Computed values

DD-RSH-CAM with spin-orbit coupling run on Ba₂Sc₂O₅ (P4/mmm, tetragonal) finished: calculated excess of the least direct gap over the band gap by DD-RSH-CAM = 0.00 eV
DD-RSH-CAM run on MgBe2O3 (Cmc21) finished: calculated excess of the least direct gap over the band gap by DD-RSH-CAM = 0.00 eV
DD-RSH-CAM with spin-orbit coupling run on Lu₂ZnS₄ (Fd-3m, cubic) finished: calculated excess of the least direct gap over the band gap by DD-RSH-CAM = 0.00 eV
DD-RSH-CAM with spin-orbit coupling run on Cs₂HgSnTe₄ (I-42m, tetragonal) finished: calculated excess of the least direct gap over the band gap by DD-RSH-CAM = 0.65 eV
DD-RSH-CAM with spin-orbit coupling run on SrTa2Si4O14 (Cm) finished: calculated excess of the least direct gap over the band gap by DD-RSH-CAM = 0.03 eV
DD-RSH-CAM with spin-orbit coupling run on MnTaTe (F-43m) finished: calculated excess of the least direct gap over the band gap by DD-RSH-CAM = 0.44 eV
DD-RSH-CAM with spin-orbit coupling run on ZnGeN2 (P-4m2) finished: calculated excess of the least direct gap over the band gap by DD-RSH-CAM = 0.00 eV
DD-RSH-CAM with spin-orbit coupling run on half-Heusler ZrRuTe finished: calculated excess of the least direct gap over the band gap by DD-RSH-CAM = 0.00 eV
DD-RSH-CAM with spin-orbit coupling run on CsZnVO4·H2O (P1) finished: calculated excess of the least direct gap over the band gap by DD-RSH-CAM = 0.06 eV
DD-RSH-CAM with spin-orbit coupling run on Tl3LaS3 (P21/m) finished: calculated excess of the least direct gap over the band gap by DD-RSH-CAM = 0.15 eV
DD-RSH-CAM with spin-orbit coupling run on CaHgO₂ (C2/m, monoclinic) finished: calculated excess of the least direct gap over the band gap by DD-RSH-CAM = 0.67 eV
DD-RSH-CAM with spin-orbit coupling run on NaCuAl2Te4 (Pmn21) finished: calculated excess of the least direct gap over the band gap by DD-RSH-CAM = 0.00 eV
DD-RSH-CAM with spin-orbit coupling run on LiAl₂AsS₂ (I-4m2, tetragonal) finished: calculated excess of the least direct gap over the band gap by DD-RSH-CAM = 0.00 eV
DD-RSH-CAM with spin-orbit coupling run on HgBe₅I₁₂ (I222, orthorhombic) finished: calculated excess of the least direct gap over the band gap by DD-RSH-CAM = 0.00 eV
DD-RSH-CAM with spin-orbit coupling run on cadmium peroxide (P4₂/mnm, tetragonal) finished: calculated excess of the least direct gap over the band gap by DD-RSH-CAM = 0.08 eV
DD-RSH-CAM with spin-orbit coupling run on Sr3SiO (Pnma) finished: calculated excess of the least direct gap over the band gap by DD-RSH-CAM = 0.00 eV